Simulation summary

crystal	symmetry	method	result
Cu4SnPbTe6	Cm	hybrid DFT (HSE06)	calculated bandgap 0.0 eV
Bi1 Ca2 Nb1 O6	R-3, #148	MACE-MPA-0 (machine-learned potential)	frequency of the lowest Γ-point optical mode (negative values denote imaginary frequencies) 49.33 cm-1